Calculated properties

At the LDA level, ZrO2 (Pca2₁) doped with Ti at 6.25% of the cation sublattice ((111) thin film, in-plane biaxial strain -3%, one Zr30Ti2O64 quasirandom supercell, homogeneous ferroelectric switching with the path passing through the tetragonal polymorph) (remark: not checked against measurements) shows a polarization reversal barrier of 24.7 meV per formula unit, a total energy change on polarization reversal with the dopant configuration frozen of -3.1 meV per formula unit and a P_s along c (ΔP/2) of 62.9 μC/cm². According to r2SCAN+rVV10, wurtzite GaN with Sc on 8.33% of the cation sites ((0001) film at +2% biaxial strain, one quasi-random Ga44Sc4N48 cell, lowest unconstrained path found for polarization reversal in 48 formula units) (remark: not checked against measurements) has a polarization reversal barrier of 101.1 meV per formula unit. At the HSE06 on r2SCAN+rVV10 geometries level, Pca2₁ HfO2 with 12.5% Dy on cation sites, compensated by vacancies on 3.12% of O sites (zero stress, single Hf28Dy4O62 SQS, homogeneous polarization switching via the tetragonal phase) (remark: not checked against measurements) shows a polarization reversal barrier of 39.0 meV per formula unit. According to HSE06 on r2SCAN+rVV10 geometries, hexagonal wurtzite GaN containing scandium on 33.3% of cation sites, arranged as whole columns along [0001] (no applied stress, Ga32Sc16N48 supercell, polarity inversion in 48 f.u. via the lowest-energy unconstrained route found) (remark: not checked against measurements) has a polarization reversal barrier of 83.8 meV per formula unit. At the LDA level, yttrium- and scandium-doped Pca2_1 ZrO2 with the two dopants on 3.12% and 3.12% of the cation sites respectively and 1.56% of the O sites vacant for charge compensation (unstressed, one Zr30YScO63 SQS, +P to −P along the lowest unconstrained path located, 32 f.u. switched) (remark: not checked against measurements) shows a polarization reversal barrier of 22.9 meV per formula unit. At the HSE06 on r2SCAN+rVV10 geometries level, Pca2₁ Hf0.5Zr0.5O2 with 12.5% In on cation sites, compensated by vacancies on 3.12% of O sites (stress-free, single Hf14Zr14In4O62 special quasirandom structure, collective polarization reversal through the Pbcm intermediate with oxygen crossing the cation planes) (remark: not checked against measurements) shows a polarization reversal barrier of 197.9 meV per formula unit. According to r²SCAN, hexagonal wurtzite AlN containing boron on 8.33% of cation sites, arranged as whole columns along [0001] (no applied stress, Al44B4N48 supercell, polarity inversion in 48 f.u. via the lowest-energy unconstrained route found) (remark: not checked against measurements) has a polarization reversal barrier of 83.9 meV per formula unit. According to LDA, Pca2₁ Hf0.5Zr0.5O2 with 6.25% Ga on cation sites, compensated by vacancies on 1.56% of O sites ((001) thin film, in-plane biaxial strain -1%, one Hf15Zr15Ga2O63 quasirandom supercell, homogeneous ferroelectric switching with the path passing through the tetragonal polymorph) (remark: not checked against measurements) has a polarization reversal barrier of 48.5 meV per formula unit, a total energy change on polarization reversal with the dopant configuration frozen of 39.2 meV per formula unit and a P_s along c (ΔP/2) of 50.8 μC/cm².